{"compound": "indium zinc oxide (amorphous, 1 In per 1 Zn)", "system": "Zn atom (bonded to 4 O at 1.95 to 2.00 Å), no defects, quench #3", "method": "r²SCAN with semicore states", "remark": "such values missed their lab check; a learned potential made the glass", "⁶⁷Zn quadrupolar coupling constant C_Q [MHz]": 10.1}